Simulation summary

Crystal; Symmetry; Case; Method; Surface energy averaged over both terminations [J m⁻²]; Mean tensile surface stress τ (in-plane average) [N/m]
Ti₅Si₂P₂; Cmce; (110) surface plane, terminated by a half-occupied layer of TiP over TiP and, on the other side, terminated by a half-occupied layer of TiP over Si; r2SCAN; 2.17; 0.3
cubic Yb₄As₃; -; (110) surface plane, terminated by a half-occupied layer of As over YbAs; r²SCAN+rVV10; 1.36; 0.0
Sc4PdAg3; P4/mmm; (100) surface, ending in PdAg3 over 4 Sc and, on the other side, ending in 4 Sc over PdAg3; r2SCAN; 1.46; 1.2
La3Au3Bi4; I-43d; (100) surface, ending in LaAu over 2 Bi and, on the other side, ending in 2 Bi over La2Au2; r²SCAN+rVV10; 1.14; 0.5